Cd2HgSe3 [R3], neutral Cd_Hg defect (site 2 of 2), 24-atom cell / r2SCAN+D3(BJ) / calculated widest gap near the Fermi level: 0.618 eV / calculated gap between filled and empty levels: 0.618 eV
CdCN2 [R-3m], Be substituting for Cd, 1 in 13 / HSE06 / calculated widest gap near the Fermi level: 3.647 eV / calculated gap between filled and empty levels: 3.647 eV